At the r²SCAN level, MoWCl6Br2 in Imm2 (remark: doubtful: it includes the strain energy of another functional's geometry) shows an energy of formation of -0.98 eV per atom. At the GGA-PBEsol level, Ti$_{4}$Ru$_{2}$Fe$_{4}$Ir$_{2}$ZnGa$_{3}$ in Fmm2 shows an energy of formation of -0.52 eV per atom. At the r²SCAN level, Na$_{2}$ZnSiSe$_{4}$ in I-4 (remark: doubtful: it includes the strain energy of another functional's geometry) shows an energy of formation of -0.95 eV per atom. At the MACE-MPA-0 (machine-learned potential) level, MgP$_{2}$ in Pna2$_{1}$ shows an energy of formation of -0.36 eV per atom. At the WC level, LiAgMn$_{2}$TiSe$_{6}$ in P312 (remark: doubtful: it includes the strain energy of another functional's geometry) shows an energy of formation of -0.63 eV per atom. According to r²SCAN, Sr$_{2}$Li$_{2}$CuAgO$_{4}$ in C2 has an energy of formation of -1.83 eV per atom. At the PET-MAD-S 1.6 (machine-learned potential) level, Zr3C in R-3m shows an energy of formation of -0.54 eV per atom. At the r2SCAN+SOC level, PtPd2Ag3 in P-3m1 (remark: doubtful: it includes the strain energy of another functional's geometry) shows an energy of formation of -0.03 eV per atom.